We ran RPBE on Al3 Nb1 [I4/mmm] (D022 structure, under a constant hydrostatic pressure of 8 GPa, in tension along [100], other stresses relaxed, stress and strain counted from the hydrostatic state) (remark: not checked against measurements; in r2SCAN an instability sets in before the peak) and found that its ideal tensile strength (first peak of the true stress) is 24.1 GPa and its engineering tensile strain at the peak stress is 14.5 %.